[r2SCAN+rVV10] Li3ErI6 [C2] (remark: without LO-TO splitting): highest phonon wavenumber at q = 0 (without LO–TO splitting) = 255 cm-1
[r²SCAN] monoclinic GeSi2O6 [C2, #5] (remark: without LO-TO splitting): highest phonon wavenumber at q = 0 (without LO–TO splitting) = 1116 cm-1
[r2SCAN+rVV10] cubic Ag3TaSe4 [P-43m, #215] (remark: without LO-TO splitting): highest phonon wavenumber at q = 0 (without LO–TO splitting) = 250 cm-1
[r²SCAN] monoclinic CsGaS3 [P21/c, #14] (remark: without LO-TO splitting): highest phonon wavenumber at q = 0 (without LO–TO splitting) = 492 cm-1
[r2SCANh] orthorhombic LaTa3O9 [Pnma, #62] (remark: without LO-TO splitting): highest phonon wavenumber at q = 0 (without LO–TO splitting) = 920 cm-1
[HSE] orthorhombic cadmium orthosilicate (Cd2SiO4) [Pnma, #62] (remark: without LO-TO splitting): highest phonon wavenumber at q = 0 (without LO–TO splitting) = 993 cm-1
[HSE] monoclinic dysprosium digermanate (Dy2Ge2O7) [C2/m, #12] (remark: without LO-TO splitting): highest phonon wavenumber at q = 0 (without LO–TO splitting) = 973 cm-1
[r2SCAN+U] tetragonal Mn3Ta2O8 [I41/a, #88] (remark: without LO-TO splitting): highest phonon wavenumber at q = 0 (without LO–TO splitting) = 875 cm-1
[r²SCAN] Mg2In3CrS8 [R-3m] (remark: without LO-TO splitting): highest phonon wavenumber at q = 0 (without LO–TO splitting) = 368 cm-1
[HSE] trigonal GaGeO3 [P-31m, #162] (remark: without LO-TO splitting): highest phonon wavenumber at q = 0 (without LO–TO splitting) = 811 cm-1
[r2SCAN+U] rhombohedral YCr(BO3)2 [R-3, #148] (remark: without LO-TO splitting): highest phonon wavenumber at q = 0 (without LO–TO splitting) = 1253 cm-1
[r²SCAN] triclinic LaZr9O20 [P1, #1] (remark: without LO-TO splitting): highest phonon wavenumber at q = 0 (without LO–TO splitting) = 711 cm-1